First-principles data

| Crystal | Space group | Case | Method | Remark | Result |
|---|---|---|---|---|---|
| clean TiN (100) facet | - | reaction ethanedithiol → C2H5S2* + H* (by S-H scission, on the surface's metal atoms; ethanedithiol = 1,2-ethanedithiol), 1.16 nm² supercell, gas pressure 10 Pa | transition-state theory on r²SCAN+rVV10 | this method missed its lab check on sticking probabilities; a structure isn't fully relaxed; with estimated vibrations | log10(k_−1/s⁻¹) for the reverse step at 250 °C 3.5; log10 of the reactive sticking coefficient at 250 °C 0.0 |
| free-standing (110) film of 8 cation layers cut from zinc blende (F-43m) ZnO | - | indexing cell: 4.5 × 4.5 × 4.5 Å, adsorbates: none | r²SCAN+rVV10 | not checked against measurements | average bond length of 3-fold coordinated surface O 1.89 angstrom; average q_Bader of surface O bound to 3 cations -1.21 e |
| vacuum-separated HfO2 (011) slab containing 8 cation planes and constructed from the non-centrosymmetric orthorhombic structure (space group Pca2_1) | - | polar axis [001], coverage of 2 H2O per 37 Å² on each face, with 1 H⁺ per 37 Å² shifted from the positive face to the negative face | PBEsol on r²SCAN+rVV10 geometries | not checked against measurements; rough, as the bare film leaves this phase | ΔE_ads per cell for H2O on the clean film (negative for exothermic adsorption) -5.247 eV |
| aqueous Zr-O scission with HF2⁻ as the etching species (Zr(OH)3-OZr(OH)3 cluster for ZrO2) | - | microsolvated by 3 extra waters, 1 mol/L etchant, metal binds the entering ligand first | PBE0-D3(BJ)/SMD//B3LYP-D4 | this method missed its lab check; includes the metal's uptake of water; the metal may hold too few waters; forms with a further bridge, which can be much lower, were left out | ΔG_RC relative to isolated reactants (T = 25 °C) -21.7 kJ mol⁻¹; free energy of the Zr–F bond-forming transition state TS1 relative to the isolated reactants at 25 °C -2.6 kJ mol⁻¹; Gibbs free energy of the first intermediate (bond intact, new non-water ligand on the metal) relative to the separated reactants at 25 °C -73.5 kJ mol⁻¹; ΔG of TS2 vs. separated reactants (Zr–F formation, 25 °C) -39.3 kJ mol⁻¹; ΔG(separated reactants → Int2) at 25 °C, with the bond still intact and a new ligand other than water on the metal -100.3 kJ mol⁻¹; G(TS3, 2 H transfers) − ΣG(isolated reactants) at 25 °C -64.9 kJ mol⁻¹ |
| amorphous In-Ga-Zn oxide (In:Ga:Zn = 2:3:1) | - | Ga atom (neighbours O at 1.84, 1.86, 1.87, 1.88 and 2.14 Å; nearest metal Zn at 3.05 Å; 2.36 Å from the defect) at interstitial H (charge +1; as a hydroxyl; nearest metals Ga at 2.4 Å, In at 2.4 Å, Zn at 2.5 Å, Ga at 2.6 Å and Ga at 2.9 Å) | r2SCAN meta-GGA | such values missed their lab check; a learned potential made the glass | ⁷¹Ga quadrupolar coupling constant C_Q -8.1 MHz; η_Q 0.58 |
| porous organosilicate glass (SiCOH) with two methyl groups to three Si (modelled as Si27C18O45H54) | - | reaction Si-O + HCl → Si-Cl + H-O of one molecule with one Si-O bond, lowest found in a search over such bonds | rev-vdW-DF2 on r²SCAN+rVV10 geometries | barely checked against measurements; the glass is a bond-switching model; probably about 0.2 eV too low, to judge by coupled cluster on molecules; a higher saddle may lie on the way | reaction barrier measured from the free molecule and the empty glass 0.85 eV |
| a-In–Ga–Zn–O with cation ratio In:Ga:Zn = 1:1:4 | - | O atom (bonded to 1 In, 1 Ga and 1 Zn; 3.09 Å from the defect) at an O vacancy (charge 0; the missing O was bonded to 1 In, 1 Ga and 1 Zn; nearest metals In at 1.1 Å, Zn at 1.8 Å, Ga at 2.9 Å, Zn at 3.1 Å and Zn at 3.3 Å) | r2SCAN meta-GGA | not checked against measurements; a learned potential made the glass; with the core hole its sign may differ | O 1s binding energy shift in the initial-state approximation, relative to the O mean in the pristine film 0.23 eV; O 1s BE shift (initial state only, same atom, defective minus pristine) 0.15 eV |
| vacuum-separated ZrO2 (101) slab containing 8 cation planes and constructed from the tetragonal structure (space group P42/nmc) | - | indexing cell: 3.6 × 3.6 × 5.2 Å, adsorbates: none | r²SCAN+rVV10 | not checked against measurements | cation-plane spacing d(1–2), numbered from the outermost plane, mean of top and bottom 2.905 angstrom; cation-plane spacing d(2–3), numbered from the outermost plane, mean of top and bottom 2.952 angstrom; cation-plane spacing d(3–4), numbered from the outermost plane, mean of top and bottom 2.954 angstrom; cation-plane spacing d(4–5), numbered from the outermost plane, mean of top and bottom 2.956 angstrom |
| reaction Mo((CH3)3CN)(NH2)* → Mo((CH3)3CNH)(NH)* on Mo/N-terminated β-Mo2N(001) | - | - | harmonic transition-state theory on rev-vdW-DF2 | this method missed its lab check on barriers; a much lower path may exist | log10 k_b(300 °C) in s⁻¹, backward reaction -5.0 |
| the gas-phase dissociation InH2(NHtBu)⁺ → InH2 + NHtBu⁺ (rearranged) | - | - | ωB97M-V//ωB97X-D3(BJ) | not checked against measurements | energy change on dissociation at 0 K 0.30 eV |
| Y-doped wurtzite GaN with Y on 33.3% of cation sites | - | (0001) film, biaxial strain ε = -3%, one Ga32Y16N48 quasirandom cell, lowest-lying unconstrained +P to −P path found, 48 f.u. | DFT-LDA | not checked against measurements | polarization switching barrier 54.5 meV per formula unit |
| gaseous triethoxyborane (B(OEt)3) | - | O atom (bonded to B and C; one of 3 alike), molecule in vacuo | r²SCAN on r²SCAN+rVV10 geometries | - | ground-state Bader charge of O -1.38 e; Bader charge on O in the core-hole state, including the charge of the hole -0.78 e |
| HfAl2O5 (amorphous) | - | reaction Al-O + H2O → Al-OH + H-O of one molecule with one Al-O bond, for cleavage of one typical Al–O bond of length 1.75 Å, Al center bound to 4 O, departing O bound to 1 Al and 2 Hf, angles at O of 96° and 126° to the bond | transition-state theory on r²SCAN+rVV10 | not checked against measurements; a learned potential made the glass; other bonds change too; the attacked bond doesn't fully break; no tunnelling or back reaction | log10(A/s⁻¹) at 25 °C (ZPE term included in A) 14.7; log10(A/s⁻¹) at 400 °C (ZPE term included in A) 13.8; log10(A/s⁻¹) at 900 °C (ZPE term included in A) 13.6 |
| aqueous [Bi(C2H8NO)(OH)(H2O)5]³⁺ | - | distorted pentagonal bipyramidal, singlet, ligand bound by 1 alcohol OH, protonated at amine N and coordinated alcohol O; ligand, in any protonation state: ethanolamine | B3LYP-D4/C-PCM with no outer waters | - | internuclear distance between the most positively charged H and the O bonded to it 0.972 angstrom; zero-point vibrational energy 652.0 kJ mol⁻¹; number of atoms coordinated to Bi 7 |
| amorphous SiO2 slab bearing 4.1 OH per square nanometer of surface | - | band of the antisymmetric C-H stretch of CH2 bonded to C and Si (mixed with the antisymmetric C-H stretch of CH2 bonded to two C; one mode per cell) at the reacting site after the step O-H* + Si(nPr)(OMe)3 → O-Si(nPr)(OMe)2* + MeOH, computational cell 1.5 nm² in area | r²SCAN+rVV10 | one small patch, and a learned potential made the glass; the product may have lower forms | average bond length for the stretching mode 1.099 angstrom; Cartesian force constant of the bonded pair projected onto the bond axis 28.7 eV/Å²; contribution of the assigned motion to the band 66 % |
| amorphous Al2O3 bearing 7.2 OH groups per square nanometer | - | F atom (bonded to Mo; accepting an H bond from O; F-Mo 1.89 Å; one of 4 alike) of intact adsorbed MoF6, adsorbate coverage of 0.90 per nm² | HSE06 ΔSCF on r²SCAN+rVV10 geometries | not checked against measurements; one small patch, and a learned potential made the glass; the surface is metastable, as it has a lower form; includes a rearrangement of the slab; at best metastable, as a reacted form is lower; a bond of the surface opens | ΔE_B(F 1s) relative to Mo-bonded F in MoF6 gas -3.08 eV |
| Sc-doped layered hexagonal AlN (33.3% of cation sites, layers held flat) | - | +1% biaxial strain relative to the wurtzite phase's (0001) plane, one Al32Sc16N48 SQS cell | r²SCAN+rVV10 | - | volume per cation site 20.85 Å³; axial ratio c/a 1.347; (σ_xx + σ_yy)/2 with z along the plane normal, tensile positive -19.5 GPa |
| wurtzite GaN with Ca on 16.7% of the cation sites and Si on 16.7% of the cation sites | - | stress-free, one quasi-random Ga32Ca8Si8N48 cell, uniform polarization reversal through the layered hexagonal structure | r2SCAN meta-GGA | the same calculation in r2SCAN+rVV10 missed its lab check; real films switch at far lower fields | homogeneous-switching coercive field from the path's steepest slope, forward 45.9 MV/cm; intrinsic coercive field from the maximum slope of the switching path, backward 49.7 MV/cm |
| Ru (hcp)/TaN (rock salt, 4 atomic layers)/Ru (hcp) stack in the (0001)/(001)/(0001) orientation | - | bottom-up layer order, 15:10:15 surface meshes in the common cell, largest strain 1.8%, in-plane misorientation of close-packed rows 4° between layers 1 and 2 and 4° between layers 2 and 3 | LAK + Landauer transport | the same calculation in r2SCAN missed its lab check on sharp joins of pure metals; an idealized interface | resistance–area product (RA) 6.57 fΩ m²; average electron reflection coefficient 91.7 %; Landauer G/A 0.1396 ×10¹⁵ S/m² |
| GaN in the layered hexagonal phase, with the layers constrained to be flat | - | film constrained in plane to the (0001) net of the wurtzite phase, equibiaxial strain -2% | DFT-LDA | not checked against measurements | relative energy with respect to the wurtzite film 710.8 meV per formula unit |
| gas-phase dissociative ionization e⁻ + CHF=CH → CHF + CH⁺ + 2 e⁻ | - | parent molecule: 2-fluorovinyl radical | B2GP-PLYP-D3(BJ)//ωB97X-D3(BJ) | not checked against measurements | 0 K thermochemical threshold energy 17.22 eV |
| amorphous In-Zn-O with In:Zn = 1:3 | - | O atom (bonded to 4 Zn; 3.78 Å from the defect) at an O vacancy holding one H (charge -1; as H on metal; the missing O was bonded to 1 In and 3 Zn; nearest metals In at 1.4 Å, Zn at 1.8 Å, Zn at 2.1 Å, Zn at 2.7 Å and Zn at 3.3 Å) | r2SCAN meta-GGA | such values missed their lab check; a learned potential made the glass; it may ionize in a larger cell; metals trap two of the electrons, and in HSE06 such forms are almost never as stable as charge +1 | electric quadrupole coupling constant C_Q of the O-17 nucleus 3.33 MHz; η_Q 0.46 |
| the reaction AlH(CH3)2Cl* + ScCl2* → Al(CH3)2Cl* + ScHCl2* on Al/Sc-terminated Al3Sc(111) | - | - | harmonic transition-state theory on optB88-vdW//rev-vdW-DF2 | the same calculation in rev-vdW-DF2 missed its lab check on barriers; the barrier may be too low, as DFT didn't follow the whole path | log₁₀(k_−1/s⁻¹), reverse step, per site with θ = 1 for each reacting adsorbate, T = 300 °C 12.1 |
| all-amorphous Al2O3-on-SiO2 stack | - | O atom (bonded to 3 Al at 1.72 to 1.83 Å; 4.7 Å into the amorphous Al2O3 from the interface) in a stack | r²SCAN ΔSCF on HSE06 geometries | atoms' shifts narrowly missed their lab check; one small model of the interface | O 1s core-electron binding energy shift (ΔCEBE), with the a-Al2O3 interior average set to zero -0.61 eV |
| HfSiO4 | I41/amd | Ti on Hf's site next to interstitial H, charge +1, C1 symmetry, local vibrational mode: the highest of 4, mainly a stretch of O-H | r2SCAN meta-GGA | - | fractional contribution of the defect's hydrogen atom to the kinetic energy of the mode 0.94; fraction of the mode's kinetic energy on one O atom 0.99 Å from the defect H atom 0.06; inclination to the c axis of the motion of the hydrogen atom in the defect 89 degrees |
| 4H-silicon carbide | - | fluorine interstitial adjacent to substitutional nitrogen on the carbon site (F_i–N_C), 4H polytype, charge +1, spin 1/2, on the quasi-cubic site of C, about Cs symmetry, nucleus: C with 4 Si at 1.87 to 1.91 Å, 2.55 Å from the atom with the most spin, mean of 2 alike | HSE06 hybrid DFT | this charge is never the stable one | ¹³C Fermi contact term a 25.1 MHz; anisotropic ¹³C HFC A_aniso (A∥ = A_iso + 2A_aniso) 8.16 MHz; Voronoi spin population of the atom 0.072 electrons; s contribution to the site's PAW-sphere spin magnetisation 0.005 electrons; PAW-sphere p spin population of the atom 0.043 electrons |
| H-terminated Si(100)-(2×1) (one H per dimer atom) | - | C atom (in C5H3F6O2; bonded to 3 F and C; one of 2 alike) of reacted hexafluoroacetylacetone (enol) (turned into C5H3F6O2 (with H from the slab, on Si)), adsorbate coverage of 0.85 per nm² | r²SCAN on r²SCAN+rVV10 geometries | other products may be lower | ground-state Bader charge of C 1.86 e; Bader charge on C in the core-hole state, including the charge of the hole 0.84 e; number of electrons gained by the adsorbate on core-hole formation from Bader analysis, which overestimates the charge transfer 0.08; spread of initial-state C 1s binding-energy shifts over like sites (maximum minus minimum) 0.20 eV |
| TiN(001)/a-Al2O3/TiN(001) (+5.2 O/nm²) | - | interstitial N (1.0 Å outside the electrode's outer plane; nearest its centre are N at 0.0 Å, N at 1.3 Å and Al at 1.9 Å) in a stack | PBEsol on r²SCAN geometries | atoms' shifts narrowly missed their lab check; one small model of the interface; the stack has a lower, rebuilt form; includes a wider rearrangement of the stack; atoms move off their sites | initial-state shift in the 1s binding energy of one oxygen atom caused by the defect centered 2.8 Å away 0.20 eV; initial-state shift in the 1s binding energy of one nitrogen atom caused by the defect centered 2.8 Å away -0.03 eV; defect-induced ΔE_B(O 1s) (initial state, one atom 2.9 Å from the defect center, lower of 2 distinct values there) -0.12 eV; defect-induced O 1s core-level binding energy shift (initial-state approximation, single atom at 2.9 Å from the defect centre, higher-valued of 2 groups there) -0.05 eV; initial-state shift in the 2p binding energy of one titanium atom caused by the defect centered 3.0 Å away -0.45 eV; initial-state shift in the 1s binding energy of one nitrogen atom caused by the defect centered 3.2 Å away -0.41 eV |
| the aqueous cleavage of the Ge-Si bond of GeH-Si at a corner of a ten-atom cage cut from silicon and capped with H, as on a (111) face, with Si elsewhere (a cluster model of SiGe) by OH⁻ | - | 3 further explicit waters, etchant at 1 mol/L, direct path with no adduct | LC-ωPBE-D3(BJ)/SMD//B3LYP-D4 | this method missed its lab check; no saddle was found, so a constrained structure stands in for it | relative free energy of the first TS at 25 °C (Ge–O formation, Ge–Si rupture and H transfer, separated reactants taken as zero) 146.9 kJ mol⁻¹ |
| elementary step CH3OH* → CH3O* + H* on CO-covered Rh(111) with 6.0 preadsorbed CO per nm² | - | slab area 1.01 × 10⁻¹⁴ cm² per cell | optB88-vdW//rev-vdW-DF2 | not checked against measurements | ΔE_r (each adsorbed species calculated separately) 0.07 eV |
| N(CH3)3(a) → CH3N(CH2)CH3(a) + H(a) on the Cu(111) facet | - | - | harmonic transition-state theory on optB88-vdW//rev-vdW-DF2 | the same calculation in rev-vdW-DF2 missed its lab check on barriers | log10 k_fwd (s⁻¹) at 200 °C 2.5; log10 k_fwd (s⁻¹) at 300 °C 4.4; log10 k_fwd (s⁻¹) at 400 °C 5.8; log₁₀(k_−1/s⁻¹), reverse step, per site with θ = 1 for each reacting adsorbate, T = 300 °C 9.6; log10 of the reactive sticking probability at 300 °C -4.7 |
| ionizing collision of an electron with a free BCl2Br molecule producing BCl2 + Br⁺ + 2e | - | - | PBE0-D3(BJ)//ωB97X-D3(BJ) | not checked against measurements | 0 K thermochemical threshold energy 15.98 eV |